DFT results

[r2SCAN+rVV10] CrMnB8 (space group C2/m), (100) surface, 5.4 Å film: density of electronic states g(E) within roughly 0.2 eV on either side of the Fermi level = 0.225 states/eV per atom, degree of spin polarisation around EF = -45.34 %, highest spin magnetic moment among all atomic sites = 2.762 μB